| crystal | space group | system | functional | remark | result |
|---|---|---|---|---|---|
| bixbyite indium oxide | Ia-3 | substitutional Ni on the In site, charge 0, spin 1/2, on the In site with 6 O at a mean 2.18 Å, about Ci symmetry, nucleus: In with 6 O at 2.13 to 2.24 Å, 3.27 Å from the atom with the most spin, mean of 2 alike | PBEsol on HSE06 geometries | the isotropic part lacks core polarization | isotropic ¹¹⁵In hyperfine coupling a -16.0 MHz; axial ¹¹⁵In hyperfine coupling b (A∥ = a + 2b) 0.29 MHz |
| adatom of H on free-standing monolayer MoS2 (2H) under 2% biaxial compression | - | - | rev-vdW-DF2 | such values missed their lab check | transition level above valence band (+1/0) 0.89 eV; transition level below conduction band (+1/0) 0.92 eV; transition level relative to the vacuum level (+1/0) -5.17 eV; transition level above valence band (0/-1) 1.59 eV; transition level below conduction band (0/-1) 0.22 eV; transition level relative to the vacuum level (0/-1) -4.48 eV |
| unmodified copper (111) | - | ordered monolayer of the sulfonic acid C6H6O3S (R-SO3H → RSO3* + ½ H2, R = phenyl), surface density 3.64 molecules per nm², 1 in each cell | r²SCAN+rVV10 on rev-vdW-DF2 geometries | not checked against measurements | reaction energy per molecule (from the uncoated surface and the gas, negative if favourable) -1.43 eV; work function of the uncoated surface 4.95 eV |
| ruthenium aluminide (RuAl) | Pm-3m | isolated 0.78 nm thick (111) slab, conduction along [10-1] at 300 K, ordered array of 6.5 chlorine adatoms per nm² on the upper face of 9 atomic layers ending in aluminum on both sides | r²SCAN | not checked against measurements | ballistic conductance per width (Fermi level shifted by -0.2 eV) 6.15 G₀/nm; ballistic conductance per width (Fermi level shifted by -0.1 eV) 5.84 G₀/nm; ballistic conductance per width (Fermi level shifted by +0.1 eV) 6.98 G₀/nm; ballistic conductance per width (Fermi level shifted by +0.2 eV) 7.03 G₀/nm |
| gas-phase ligand exchange Ti(N(CH3)2)4 + BH3 → TiH(N(CH3)2)3 + BH2N(CH3)2 | - | - | PW6B95-D3(BJ)//ωB97X-D3(BJ) | not checked against measurements | transition-state enthalpy at 298 K (relative to the separated reactants, singlet path, step 2 of 2) -90.7 kJ/mol |
| α-cristobalite SiO2(101) with 4.9 single silanols per nm² | - | C atom (in C7H11HfO2; bonded to H, 2 C and Hf; one of 4 alike) of the adsorbed product of the step O-Hf(MeCp)2(OMe)* + H2O → O-Hf(MeCp)(OH)(OMe)* + MeCpH (earlier: Hf(MeCp)2Me(OMe) binds at O-H and loses Me as CH4), coverage 0.61 per nm² | PBEsol ΔSCF on r²SCAN+rVV10 geometries | its lab check passed, but had no case like this; the product may have lower forms | core-level C 1s binding energy (from the vacuum level of the adsorbate-free surface, calibrated to one measured line) 290.43 eV |
| CH<sub>3</sub>Br* dissociation to CH<sub>3</sub>* + Br* over Si-terminated TiSi(210) (lattice constants b < c < a) | - | - | rev-vdW-DF2 | not checked against measurements | reaction energy (each species adsorbed separately) -1.12 eV |
| tetragonal (P42/nmc) Hf0.5Zr0.5O2 with In on 18.8% of the cation sites and compensating vacancies on 4.69% of the O sites | - | stress-free, one quasi-random Hf13Zr13In6O61 cell | GGA-PBEsol | not checked against measurements; the tetragonal cell is distorted, and is tetragonal only on average; nearer to cubic than to tetragonal | theoretical band gap (counting any defect levels) 3.05 eV |
| Rh(111) (clean surface) | - | C atom (bonded to 3 H and N, and to Rh of the surface) of intact adsorbed Ta(NMe2)5, surface coverage 1.01 nm⁻² | r²SCAN ΔSCF on r²SCAN+rVV10 geometries | not checked against measurements; at best metastable, as a reacted form is lower | core-level C 1s binding-energy shift (relative to C bonded to 3 H and N in gaseous Ta(NMe2)5, after adding the adsorbate-free surface's work function) -0.55 eV; initial-state part of the C 1s shift (relative to C bonded to 3 H and N in gaseous Ta(NMe2)5, after adding the adsorbate-free surface's work function) 2.17 eV; final-state (screening) part of the C 1s shift (relative to C bonded to 3 H and N in gaseous Ta(NMe2)5, after adding the adsorbate-free surface's work function) -2.72 eV |
| ZrAl | Cmcm | N interstitial | GGA-PBEsol | not checked against measurements | formation energy relative to that of N's most stable site (extreme Zr-rich limit, where a native defect costs no energy) 0.00 eV; formation energy relative to that of N's most stable site (extreme Al-rich limit, where a native defect costs no energy) 0.00 eV; formation energy relative to that of N's most stable site (chemical potentials midway between their two extremes) 0.00 eV |
| SiH3OH adsorbed on Si-terminated Mo5Si3(110) | - | - | r²SCAN+rVV10//rev-vdW-DF2 | the same calculation in rev-vdW-DF2 missed its lab check on binding energies | harmonic free energy of adsorption at 10 Pa (200 °C) -0.27 eV; harmonic free energy of adsorption at 10 Pa (300 °C) -0.02 eV; harmonic free energy of adsorption at 10 Pa (400 °C) 0.24 eV |
| intermediate in the aqueous oxidation of the Si-As bond of SiH2(OH)-AsH2 (a cluster model of arsenic-doped silicon) by H2O2 | - | 3 further explicit waters, etchant at 1 mol/L, multistep oxidation; at this point: adduct | ωB97M-V/SMD//B3LYP-D4 | - | Si-As Wiberg bond order (bond to the leaving group) 0.76; intrinsic atomic orbital charge on the central Si 1.05 e; intrinsic atomic orbital charge on the leaving As -0.28 e |
| SiH<sub>2</sub>Cl/W(110) adsorption system | - | - | RPBE//rev-vdW-DF2 | the same calculation in rev-vdW-DF2 missed its lab check; some starts fell apart, so it may be short-lived | formation energy (against SiH4(g), HCl(g) and H2(g)) -2.52 eV |
| gas-phase dissociative ionization e⁻ + Fe(CO)3(NMe3) → Fe(CO)2(NMe3)⁺ + CO + 2 e⁻ | - | - | PBE0-D3(BJ)//ωB97X-D3(BJ) | not checked against measurements; a ground state's spin is unsure | thermochemical threshold energy at 0 K 7.40 eV |
| aluminum (Al) | Fm-3m | substitutional Re solute on the Al site at a coherent (111) twin boundary | r²SCAN (VASP) | - | Bader charge of Re (on the site nearest the fault plane) -4.9 e; shortest Re-Al distance (on the site nearest the fault plane) 2.745 Å; displacement of Re off its site (on the site nearest the fault plane) 0.00 Å; Bader charge of Re (far from the fault) -5.1 e; shortest Re-Al distance (far from the fault) 2.744 Å; displacement of Re off its site (far from the fault) 0.00 Å |
| gas-phase dissociative electron attachment e⁻ + BH(OtBu) → B(OtBu) + H⁻ | - | - | PBE0-D3(BJ)//ωB97X-D3(BJ) | not checked against measurements | thermochemical threshold energy at 0 K 1.87 eV |